First-principles data

| Formula | System | Method | Remark | Energy change on moving the solute from a substitutional site in bulk Rh to the segregation site [eV] |
|---|---|---|---|---|
| Cu at the Σ9 (114)[1-10] symmetric tilt grain boundary in fcc Rh | substituting on the most compressed Rh site, one solute atom per 1.23 nm² | r²SCAN | this method missed its lab check | -0.19 |